yttrium aluminum nitride (YAl7N8) (Cm, #8), vacant yttrium site (VY)
functional: HSE
(0/−) thermodynamic transition level above the valence band edge: 2.05 eV
(0/−) thermodynamic transition level below the conduction band edge: 2.48 eV
(−/2−) thermodynamic transition level above the valence band edge: 2.37 eV
(−/2−) thermodynamic transition level below the conduction band edge: 2.16 eV
(2−/3−) thermodynamic transition level above the valence band edge: 2.91 eV
(2−/3−) thermodynamic transition level below the conduction band edge: 1.62 eV

β-Ca3Al2N4, vacant aluminum site (VAl)
functional: HSE
(3+/2+) thermodynamic transition level above the valence band edge: 0.70 eV
(3+/2+) thermodynamic transition level below the conduction band edge: 3.04 eV
(0/2−) thermodynamic transition level above the valence band edge: 1.12 eV
(0/2−) thermodynamic transition level below the conduction band edge: 2.62 eV
(2−/3−) thermodynamic transition level above the valence band edge: 1.33 eV
(2−/3−) thermodynamic transition level below the conduction band edge: 2.42 eV

Cs2RbInP2 (Ibam), C on P's site
functional: HSE
(2+/+) thermodynamic transition level above the valence band edge: 0.39 eV
(2+/+) thermodynamic transition level below the conduction band edge: 1.16 eV
(+/0) thermodynamic transition level above the valence band edge: 0.84 eV
(+/0) thermodynamic transition level below the conduction band edge: 0.72 eV

bismuth indium sulfide (BiInS3) (P21/m, #11), antisite sulfur on the indium sublattice (SIn)
functional: DD-RSH-CAM
(+/0) thermodynamic transition level above the valence band edge: 1.03 eV
(+/0) thermodynamic transition level below the conduction band edge: 1.05 eV
(0/−) thermodynamic transition level above the valence band edge: 1.14 eV
(0/−) thermodynamic transition level below the conduction band edge: 0.94 eV

scandium aluminum nitride (ScAlN2) (Pmc21, #26), oxygen-on-nitrogen substitution (ON), Wyck. 2b, frac. coords. 0.5 0.36 0.1
functional: HSE
(+/0) thermodynamic transition level above the valence band edge: 3.66 eV
(+/0) thermodynamic transition level below the conduction band edge: 0.57 eV
(0/−) thermodynamic transition level above the valence band edge: 4.05 eV
(0/−) thermodynamic transition level below the conduction band edge: 0.18 eV

beta-trisilicon tetranitride (P63/m, #176), complex of antisite silicon on the nitrogen sublattice and a phosphorus-on-silicon substitution (SiN–PSi)
functional: HSE
remark: P_Si–Si_N(-2) can rearrange into a lower defect; some electrons of P_Si–Si_N(-3) may be the host's own; P_Si–Si_N can rearrange into a lower defect
(2−/3−) thermodynamic transition level above the valence band edge: 5.35 eV
(2−/3−) thermodynamic transition level below the conduction band edge: 0.43 eV

alpha-gallium mononitride, fluorine interstitial defect (F_i)
functional: HSE
remark: F_i can rearrange into a lower defect
(+/−) thermodynamic transition level above the valence band edge: 0.73 eV
(+/−) thermodynamic transition level below the conduction band edge: 2.47 eV

enstatite (magnesium metasilicate), vacant oxygen site (VO), Wyck. 8c, x/a = 0.17, y/b = 0.2, z/c = 0.72
functional: DD-RSH-CAM
remark: further charges may be stable
(2+/0) thermodynamic transition level above the valence band edge: 5.18 eV
(2+/0) thermodynamic transition level below the conduction band edge: 4.04 eV